{"compound": "amorphous-phase Ga2O3", "system": "O atom (bonded to 3 Ga; 3.29 Å from the defect) at an O vacancy (charge +2; the missing O was bonded to 3 Ga; nearest metals Ga at 1.7 Å, Ga at 2.1 Å, Ga at 2.8 Å, Ga at 3.1 Å and Ga at 3.6 Å)", "method": "r²SCAN", "remark": "such values missed their lab check; a learned potential made the glass; includes a lasting rearrangement of the glass", "electric quadrupole coupling constant C_Q of the O-17 nucleus [MHz]": 6.49, "EFG tensor asymmetry": 0.14}
{"compound": "the aqueous oxidation of the Si-Si bond of SiH2(OH)-SiH3 (a cluster model of silicon) by H2O2 with HCl", "system": "3 further explicit waters, etchant at 1 mol/L, its parts already together, multistep oxidation", "method": "DLPNO-CCSD(T)/CBS//B3LYP-D4 plus ωB97M-V/SMD solvation", "remark": "this method missed its lab check", "G_rel of the reactant complex (RC) at 25 °C, with the infinitely separated reactants set to zero [kJ/mol]": 19.7, "Gibbs free energy difference ΔG at 25 °C of transition state 1 (Si-O formation accompanied by H transfer) with respect to the sum of the isolated reactants [kJ/mol]": 40.2, "ΔG of the first intermediate (adduct) vs. separated reactants at 25 °C [kJ/mol]": 40.4, "Gibbs free energy of the second intermediate (adduct) relative to the separated reactants at 25 °C [kJ/mol]": 47.6, "Gibbs energy of the third transition state relative to the separated reactants (2 Si-O bonds form, Si-Si breaks, O-O breaks and H transfer, 25 °C) [kJ/mol]": 89.7, "free energy of the product complex with respect to the isolated reactants at 25 °C [kJ/mol]": -539.6}
{"compound": "BAs (F-43m) with C on 3.12% of the B sites (1.1×10²¹ cm⁻³)", "system": "periodic array of neutral dopants, at the undoped r2SCAN lattice, no spin-orbit coupling", "method": "LAK on r2SCAN geometries", "remark": "not checked against measurements", "Fermi level relative to the conduction band minimum in the rigid-band model of the undoped host with the same number of electrons [eV]": 0.292, "density of states at the Fermi energy for a rigid-band model of the pristine host with equal electron density [per eV per cm³]": 6.6e+21}
{"compound": "HfSiO4", "space_group": "I41/amd", "system": "Ti on Hf's site next to a vacancy of Hf, charge -2, atom: O with 1 O at 1.49 Å and 1 Si at 1.70 Å, 1.8 Å from the defect", "method": "r2SCAN ΔSCF", "remark": "such values missed their lab check; less sure, as charge may have moved towards the hole", "ΔBE(O 1s) vs. defect-free bulk [eV]": 1.29, "screening contribution to the O 1s binding-energy shift with respect to the pristine crystal [eV]": -0.18}
{"compound": "Ge(100)-(2×1), with one F on each dimer atom", "system": "etch step (*Ge)2(*GeF)GeF + NH3(g) → (*Ge)2(*GeF)Ge(NH2) + HF(g) (NH3 replacing F), 1.28 nm² cell", "method": "HSE06-D3(BJ)//r2SCAN+rVV10", "remark": "not checked against measurements", "E_ads = E(surface + reactant) − E(surface) − E(reactant) [eV]": -0.80, "relative energy of the separated products (separated reactants = 0) [eV]": 0.15, "E(separated products) − E(separated reactants) at the best site found [eV]": 0.09, "ΔE (separated reactants → adsorbed products) [eV]": -0.42, "desorption energy E_des of the volatile product [eV]": 0.57}
{"compound": "zinc-blende SeZn", "system": "Au_Zn, spin-polarized, total moment 1 μB at charge state 0 and 0 μB at charge state -1", "method": "HISS", "remark": "such values missed their lab check", "Eem^vert (e⁻ capture, initial q = 0) [eV]": 1.78, "vertical electron photoionization energy of the defect in charge state -1 [eV]": 2.27, "vertical emission energy for radiative hole capture at charge state -1 [eV]": 0.59, "vertical absorption energy for exciting a valence band electron to the defect at charge 0 [eV]": 1.08}
{"compound": "Pt_2 on clean RuAl(110)", "system": "most stable isomer lying flat on the surface", "method": "GGA-PBEsol", "r_min(Pt-Pt) within the cluster [Å]": 2.74, "d_min to surface Al [Å]": 2.36, "Σq_Bader over the cluster atoms [e]": -1.70, "μ_spin(cluster), Hirshfeld [μ_B]": 0.0, "adhesion energy of the cluster to the support, without cluster relaxation energy (positive = attractive) [eV]": 9.20}
{"compound": "SiF4 on the clean bixbyite Y2O3(111) surface", "system": "not dissociated, surface concentration 0.52E14 cm-2", "method": "r2SCAN+rVV10", "remark": "not checked against measurements; at best metastable, as a reacted form is lower in r2SCAN+rVV10", "E_slab+ads − E_slab − E_ads,free [eV]": -2.46}